Computed values

[HSE06 on r2SCAN geometries] low-density a-InGaZnO4 model with ρ = 4.75 g·cm⁻³, Zn atom (bonded to 3 O; to 4 O without the defect; 1.83 Å from the defect) at an O vacancy (charge 0; the missing O was bonded to 1 In, 1 Ga and 1 Zn; nearest metals In at 1.6 Å, Ga at 1.7 Å, Zn at 1.8 Å, In at 3.7 Å and Zn at 4.0 Å) (remark: such values missed their lab check; a learned potential made the glass): QCC C_Q for Zn-67 = -18.4 MHz